At the r²SCAN+rVV10 level, CHF<sub>3</sub>/Ta(110), clean surface (molecular adsorbate, areal density 0.81 nm⁻²) shows an E<sub>def</sub>,surf of 0.02 eV, a distortion energy of the adsorbate, E<sub>dist</sub>,ads of 0.02 eV, an adsorbate-surface interaction energy E<sub>int</sub> at the adsorbed geometry of -0.26 eV, an E<sub>ads</sub>,nl (nonlocal dispersion part of the adsorption energy) of -0.17 eV, a change in zero-point vibrational energy on adsorption of 0.01 eV and a highest-frequency harmonic mode of the adsorbate of 3094 cm⁻¹.
According to r²SCAN+rVV10, InMe3 adsorbed on fluorinated α-Al2O3(0001), with 5.1 terminal F and 5.1 bridging F per nm² (molecular adsorbate, areal density 0.73 nm⁻²) (remark: partly dissociated, with a bond stretched by over 18%; at best metastable, as a reacted form is lower in r2SCAN+rVV10; a bond of the surface opens) has an E<sub>def</sub>,surf of 2.14 eV, a distortion energy of the adsorbate, E<sub>dist</sub>,ads of 1.83 eV, an adsorbate-surface interaction energy E<sub>int</sub> at the adsorbed geometry of -5.45 eV and an E<sub>ads</sub>,nl (nonlocal dispersion part of the adsorption energy) of -0.36 eV.
According to r²SCAN+rVV10, O<sub>3</sub> on the bare NiO(100) surface (molecular adsorbate, areal density 0.73 nm⁻²) (remark: the gap nearly closes, so it's sensitive to the cell and method; no Hubbard U) has an E<sub>def</sub>,surf of 0.75 eV, a distortion energy of the adsorbate, E<sub>dist</sub>,ads of 0.44 eV, an adsorbate-surface interaction energy E<sub>int</sub> at the adsorbed geometry of -3.17 eV, an E<sub>ads</sub>,nl (nonlocal dispersion part of the adsorption energy) of -0.21 eV, a change in zero-point vibrational energy on adsorption of 0.03 eV and a highest-frequency harmonic mode of the adsorbate of 1006 cm⁻¹.
According to r²SCAN+rVV10, Cl<sub>2</sub>/β-Si<sub>3</sub>N<sub>4</sub>(0001) (clean surface) (molecular adsorbate, areal density 0.67 nm⁻²) (remark: the surface is metastable, as it has a lower form; at best metastable, as a reacted form is lower in r2SCAN+rVV10) has an E<sub>def</sub>,surf of 0.33 eV, a distortion energy of the adsorbate, E<sub>dist</sub>,ads of 0.19 eV, an adsorbate-surface interaction energy E<sub>int</sub> at the adsorbed geometry of -1.75 eV, an E<sub>ads</sub>,nl (nonlocal dispersion part of the adsorption energy) of -0.21 eV, a change in zero-point vibrational energy on adsorption of 0.03 eV and a highest-frequency harmonic mode of the adsorbate of 410 cm⁻¹.
At the r²SCAN+rVV10 level, Sn(NMe2)4 adsorbed on hydroxylated bixbyite In2O3(111), with 3.4 bridging OH per nm² (molecular adsorbate, areal density 0.56 nm⁻²) (remark: a bond of the surface opens) shows an E<sub>def</sub>,surf of 1.03 eV, a distortion energy of the adsorbate, E<sub>dist</sub>,ads of 1.21 eV, an adsorbate-surface interaction energy E<sub>int</sub> at the adsorbed geometry of -4.49 eV and an E<sub>ads</sub>,nl (nonlocal dispersion part of the adsorption energy) of -1.01 eV.
At the r²SCAN+rVV10 level, W(CO)<sub>6</sub> adsorbed on fluorinated β-Ga<sub>2</sub>O<sub>3</sub>(010) with 2.9 terminal and 8.7 bridging F per nm² (molecular adsorbate, areal density 0.73 nm⁻²) (remark: the surface is metastable, as it has a lower form) shows an E<sub>def</sub>,surf of 0.11 eV, a distortion energy of the adsorbate, E<sub>dist</sub>,ads of 0.09 eV, an adsorbate-surface interaction energy E<sub>int</sub> at the adsorbed geometry of -1.30 eV and an E<sub>ads</sub>,nl (nonlocal dispersion part of the adsorption energy) of -0.54 eV.
According to r²SCAN+rVV10, pyridine adsorbed on bare Ni(100) (coverage 1.04 per nm², intact) has an E<sub>def</sub>,surf of 0.22 eV, a distortion energy of the adsorbate, E<sub>dist</sub>,ads of 0.83 eV, an adsorbate-surface interaction energy E<sub>int</sub> at the adsorbed geometry of -3.73 eV and an E<sub>ads</sub>,nl (nonlocal dispersion part of the adsorption energy) of -0.61 eV.